Calculated properties

Compound, Space group, Functional, Remark, Result
V2Cu2C, #166, PBEsol, without LO-TO splitting, top zone-centre optical mode 754 cm⁻¹
Pd3Zn, R-3m, AM05, -, volume 14.2 Å3/atom
Ti2WC2, R3m, PET-OMat-S (machine-learned potential), -, heat of formation -0.65 eV/atom
NaGeAs, #160, HSE06, -, calculated bandgap 0.78 eV